Calculated properties

## PdInBi (F-43m)
r2SCAN results
⟨V_Bader⟩(Pd): 21.5 Å3
⟨V_Bader⟩(In): 22.3 Å3
⟨V_Bader⟩(Bi): 28.5 Å3

## Cu2SiSe3 (Imm2)
r2SCAN results
⟨V_Bader⟩(Cu): 14.9 Å3
⟨V_Bader⟩(Si): 10.7 Å3
⟨V_Bader⟩(Se): 27.9 Å3